{"compound": "cubic BAs", "space_group": "F-43m", "system": "vacancy of B next to interstitial H, charge 0, C3v symmetry, local vibrational mode: the highest of 2, mainly a stretch of As-H", "method": "r2SCAN", "remark": "the curve has a second well; the neighbours' giving way would lower it by roughly 1%", "anharmonic fundamental wavenumber (along this mode alone) [cm-1]": 1904, "anharmonic first-overtone wavenumber [cm-1]": 3509, "anharmonic fundamental wavenumber (with D in place of H) [cm-1]": 1407, "anharmonic H/D wavenumber ratio": 1.353, "anharmonic change of the wavenumber (from the harmonic one) [%]": -10.8}
{"compound": "cubic carbon", "space_group": "Fd-3m", "system": "S on a lattice site complexed with an interstitial H atom (S_C–H_i), charge -1, Cs symmetry, local vibrational mode: the highest of 3, mainly a stretch of S-H", "method": "r2SCAN", "anharmonic fundamental wavenumber (along this mode alone) [cm-1]": 3036, "anharmonic first-overtone wavenumber [cm-1]": 5992, "anharmonic fundamental wavenumber (with D in place of H) [cm-1]": 2188, "anharmonic H/D wavenumber ratio": 1.387, "anharmonic change of the wavenumber (from the harmonic one) [%]": -2.6}
{"compound": "diamond-cubic Ge", "space_group": "Fd-3m", "system": "Bi on Ge's site next to interstitial H, at the measured lattice, charge 0, C3v symmetry, local vibrational mode: the highest of 2, mainly a stretch of Ge-H", "method": "r2SCAN", "remark": "the cell may be too small", "anharmonic fundamental wavenumber (along this mode alone) [cm-1]": 1726, "anharmonic first-overtone wavenumber [cm-1]": 3365, "anharmonic fundamental wavenumber (with D in place of H) [cm-1]": 1245, "anharmonic H/D wavenumber ratio": 1.386, "anharmonic change of the wavenumber (from the harmonic one) [%]": -5.0}